DFT results

CuPd3Ca2As4 [No. 115] | DFT (r2SCAN) | Im ε_inter at ħω = 3 eV: 8.3 | Im ε_inter at ħω = 5 eV: 7.1